Calculated properties

## MgSc$_{2}$In (Pmmm), neutral native Mg interstitial, 32-atom cell, from the pure elements
AM05 results
remark: doubtful: it includes the strain energy of another functional's geometry
defect formation enthalpy ΔH$_{f}$: 2.8 eV